| formula | space group | functional | result |
|---|---|---|---|
| NaSb3O8 | P2 | LDA | calculated lowest direct bandgap 1.44 eV |
| LiLuGe2O6 | R3 | r2SCAN | mean atomic volume 11 Å3/atom |